crystal; case; functional; remark; result
amorphous InGaZnO4 with a low mass density of 5.24 g cm⁻³; "O atom (bonded to 1 In and 2 Ga; 2.86 Å from the defect) at an O vacancy holding two H (charge +2; as one H on metal and a hydroxyl; the missing O was bonded to 1 In, 1 Ga and 1 Zn; nearest metals Ga at 1.6 Å, Zn at 2.0 Å, Zn at 3.0 Å, In at 3.0 Å and In at 3.6 Å)"; r²SCAN; "not checked against measurements; a learned potential made the glass; without the cell's charged background, about 0.2 eV higher per unit of positive charge; with the core hole its sign may differ"; "initial-state O 1s core-level binding energy shift relative to the O average in the defect-free film 0.14 eV; ΔE_B(O 1s, initial state) with respect to the same site in the defect-free cell 0.07 eV"
In-Ga-Zn oxide (amorphous, 3:2:1 metal atomic ratio); "O atom (bonded to 1 In, 1 Ga and 1 Zn; 3.26 Å from the defect) at interstitial H (charge -1; as H on metal; nearest metals Zn at 1.8 Å, In at 1.9 Å, Ga at 2.9 Å, Zn at 3.1 Å and In at 3.1 Å)"; r²SCAN; "not checked against measurements; a learned potential made the glass; usually not the lowest form at this charge; without the cell's charged background, about 0.2 eV higher per unit of positive charge; with the core hole its sign may differ"; "initial-state O 1s core-level binding energy shift relative to the O average in the defect-free film -0.19 eV; ΔE_B(O 1s, initial state) with respect to the same site in the defect-free cell -0.01 eV"
In-Ga-Zn oxide (amorphous, 1:3:2 metal atomic ratio); O atom (neighbours Ga at 1.84 Å (which has 4 O), Ga at 1.86 Å (5 O), Zn at 1.91 Å (5 O)), sample 3, generated by quenching, no defect introduced; r²SCAN; "not checked against measurements; a learned potential made the glass"; initial-state O 1s core-level binding energy shift relative to the O average in the defect-free film -0.22 eV
In-Ga-Zn oxide (amorphous, 4:2:3 metal atomic ratio); "O atom (bonded to 2 In and 1 Zn; 2.38 Å from the defect) at interstitial H (charge -1; as H on metal; nearest metals In at 1.8 Å, In at 2.2 Å, Zn at 2.4 Å, In at 2.5 Å and In at 3.1 Å)"; r²SCAN; "not checked against measurements; a learned potential made the glass; usually not the lowest form at this charge; without the cell's charged background, about 0.2 eV higher per unit of positive charge; with the core hole its sign may differ"; "initial-state O 1s core-level binding energy shift relative to the O average in the defect-free film -0.34 eV; ΔE_B(O 1s, initial state) with respect to the same site in the defect-free cell -0.48 eV"
amorphous In2O3; "O atom (bonded to 4 In; 3.08 Å from the defect) at an O vacancy holding two H (charge +2; as one H on metal and a hydroxyl; the missing O was bonded to 4 In; nearest metals In at 2.0 Å, In at 2.1 Å, In at 2.7 Å, In at 2.8 Å and In at 3.8 Å)"; r²SCAN; "not checked against measurements; a learned potential made the glass; without the cell's charged background, about 0.2 eV higher per unit of positive charge; with the core hole its sign may differ"; "initial-state O 1s core-level binding energy shift relative to the O average in the defect-free film 0.25 eV; ΔE_B(O 1s, initial state) with respect to the same site in the defect-free cell 0.06 eV"
amorphous indium zinc oxide with an atomic In:Zn ratio of 5:1; "O atom (bonded to 3 In and 1 Zn; 3.58 Å from the defect) at interstitial H (charge -1; as a hydroxyl; nearest metals Zn at 2.5 Å, In at 2.6 Å, In at 2.8 Å, In at 2.9 Å and In at 2.9 Å)"; r²SCAN; "not checked against measurements; a learned potential made the glass; it may ionize in a larger cell; metals trap two of the electrons, and in HSE06 such forms are almost never as stable as charge +1; includes a lasting rearrangement of the glass; without the cell's charged background, about 0.2 eV higher per unit of positive charge; with the core hole its sign may differ"; "initial-state O 1s core-level binding energy shift relative to the O average in the defect-free film -0.07 eV; ΔE_B(O 1s, initial state) with respect to the same site in the defect-free cell -0.25 eV"